Calculated properties

Formula; Space group; System; Method; Remark; Specific surface energy [J/m^2]
Zr3IrGa5; P-62m; (10-10) slab, 17.2 Å thick layer; hybrid DFT (HSE06); doubtful: it includes the strain energy of another functional's geometry; 1.53
PtO2; Pa-3; (001) slab, 9.8 Å thick layer; DFT (PBEsol); -; 1.56
MnRu2As; Fm-3m; (110) slab, 8.4 Å thick layer; DFT (LDA); doubtful: it includes the strain energy of another functional's geometry; 1.74
Ca2Pt2Pd2P3; I-4m2; (100) surface, 6.1 Å film; DFT (r2SCAN); doubtful: it includes the strain energy of another functional's geometry; 1.33
LaAgAl4Ge2; R-3m; (10-10) slab, 4.9 Å thick layer; PET-OMat-S (machine-learned potential); -; 0.89
K2HgSnSe4; I-42m; (100) slab, 12.0 Å thick layer; DFT (PBEsol); -; 0.21
MnFe2Ga; Immm; (010) slab, 8.0 Å thick layer; hybrid DFT (HSE06); doubtful: it includes the strain energy of another functional's geometry; 1.32
K2AgNiBr6; R-3; (10-10) slab, 6.3 Å thick layer; DFT (PBEsol); -; 0.18
NbPtSi; Pnma; (010) slab, 7.6 Å thick layer; DFT (LDA); doubtful: it includes the strain energy of another functional's geometry; 2.83
Sr2AsCl; R-3m; (10-10) surface, 7.7 Å film; DFT (PBEsol); -; 0.76
Y2Ni2Sn; Immm; (010) slab, 8.3 Å thick layer; HSE12; doubtful: it includes the strain energy of another functional's geometry; 1.31
TaNb2Co9; R-3m; (0001) slab, 6.2 Å thick layer; DFT (PBEsol); -; 2.93
Ir2O2F3; C2/c; (110) slab, 8.7 Å thick layer; DFT (LDA); doubtful: it includes the strain energy of another functional's geometry; 1.98
HfAg4Zn5; P4/mmm; (110) surface, 6.5 Å film; hybrid DFT (HSE06); doubtful: it includes the strain energy of another functional's geometry; 1.11
NaAg2AsO4; I-42m; (100) surface, 4.9 Å film; DFT (LDA); doubtful: it includes the strain energy of another functional's geometry; 0.64
PdNi4; C2/m; (100) slab, 10.8 Å thick layer; MEAM (force field); -; 1.79
ScPd2In2; P-3m1; (0001) slab, 16.4 Å thick layer; PET-OMAD-S (machine-learned potential); -; 1.11
In4AlP2Sb3; Cm; (010) slab, 4.4 Å thick layer; DFT (r2SCAN); -; 0.43
CaP4; P21/c; (010) surface, 5.2 Å film; PET-OMAD-S+D3(BJ) (machine-learned potential); -; 1.01
InAl3Sb4; R3m; (11-20) slab, 4.4 Å thick layer; N12; doubtful: it includes the strain energy of another functional's geometry; 0.40
Y3Ru2Zn; P4/mmm; (101) slab, 12.9 Å thick layer; DFT (PBEsol); -; 1.72
Ti5TaN6; C2/m; (010) slab, 13.5 Å thick layer; SevenNet-l3i5 (machine-learned potential); -; 2.42
Ca6AgGa5; Cmmm; (010) slab, 7.7 Å thick layer; DFT (r2SCAN); -; 0.85
YNiCu; Pmma; (100) slab, 10.0 Å thick layer; hybrid DFT (HSE06); doubtful: it includes the strain energy of another functional's geometry; 1.35